{"formula": "Fr2CrCl5·4H2O", "sg": "C2/c", "xc": "r2SCAN+U", "computed band gap Eg [eV]": 3.40}
{"formula": "Cs2BaThSe4", "sg": "P2/m", "xc": "r2SCAN+rVV10", "mh* along b [mₑ]": 0.73, "hole effective mass at 4° from the normal to the bc plane [mₑ]": 0.99, "hole eff. mass (4° from c) [mₑ]": 1.8}
{"formula": "sulvanite-type copper niobium selenide", "xc": "r2SCAN shifted to the HSE06 gap", "direct absorption coefficient at 589 nm [per μm]": 0.00, "photovoltaic efficiency limit of a 0.5 μm film from direct optical transitions [%]": 5.6}
{"formula": "RbGaAs", "sg": "C2/m", "xc": "HSE06", "computed direct gap Eg^dir [eV]": 1.19, "computed fundamental gap including spin–orbit effects [eV]": 0.82}
{"formula": "Na2TlFeO4", "sg": "P2/m", "xc": "HSE06", "computed direct gap Eg^dir [eV]": 2.68, "computed fundamental gap including spin–orbit effects [eV]": 2.65}
{"formula": "C4H10INO", "sg": "P21/c", "xc": "r2SCAN+rVV10", "electron mass 3° off the ab-plane normal [mₑ]": 0.57, "b-axis electron effective mass [mₑ]": 0.95, "electron mass 3° off the a-axis [mₑ]": 2.6}
{"formula": "MoNiPt14", "sg": "P4/mmm", "xc": "r2SCAN", "Fermi-level DOS including spin-orbit effects [per eV per atom]": 1.09}
{"formula": "La2BiCuSe5", "sg": "Cmc21", "xc": "r2SCAN+rVV10", "average Bader volume of La [Å³]": 21.7, "average Bader volume of Bi [Å³]": 23.2, "average Bader volume of Cu [Å³]": 14.5, "average Bader volume of Se [Å³]": 29.1}
{"formula": "MgPdCuGa", "sg": "F-43m", "xc": "r2SCAN", "shear modulus of elasticity [GPa]": 37.0, "elastic modulus [GPa]": 101, "transverse contraction ratio": 0.36, "ρ [g/cc]": 7.61, "modulus of hydrostatic compression [GPa]": 119, "A^U": 3.6}
{"formula": "RaGa2SiS6", "sg": "P1", "xc": "r2SCAN", "number of electrons in occupied 4s states per Ga atom": 1.0, "occupied Ga 4s band centre relative to the VBM [eV]": -7.25, "number of electrons in occupied 4p states per Ga atom": 1.7, "number of electrons in occupied 3p states per Si atom": 2.2, "number of electrons in occupied 3p states per S atom": 4.7, "occupied S 3p band centre relative to the VBM [eV]": -1.96}
{"formula": "yttrium scandate", "sg": "P63cm", "xc": "r2SCAN with spin–orbit coupling", "valence-band spin splitting [meV]": 0.00, "conduction-band spin splitting [meV]": 0.00}
{"formula": "Be2CoCl6", "sg": "C2/c", "xc": "HSE06", "size of the largest magnetic moment inside any cobalt atomic sphere [Bohr magnetons]": 2.62}
{"formula": "Rb2AlPu3O12", "sg": "R-3m", "xc": "r2SCAN", "mh* (ab plane) [mₑ]": 28}
{"formula": "RbSc3O5", "sg": "Pnma", "xc": "r2SCAN shifted to the HSE06 gap", "static refractive index n(0)": 1.89, "electronic part of the relative permittivity (εel)": 3.56, "real refractive index (589 nm)": 1.92, "birefringence in the long-wavelength limit": 0.082, "Δn(589 nm)": 0.088, "Abbe no.": 41}
{"formula": "NbAsO4", "sg": "P-1", "xc": "r2SCAN+rVV10", "B/G": 1.53, "longitudinal sound velocity [km/s]": 4.46, "vt [km/s]": 2.63, "average acoustic velocity [km/s]": 2.92, "Debye temperature [K]": 364, "lower limit of lattice thermal conductivity [W m-1 K-1]": 0.95}
{"formula": "TmPd2Si", "sg": "Pnma", "xc": "r2SCAN", "real part of the dielectric function at 633 nm": 4.1, "absorptive part ε2 of the complex permittivity for 633 nm light": 22}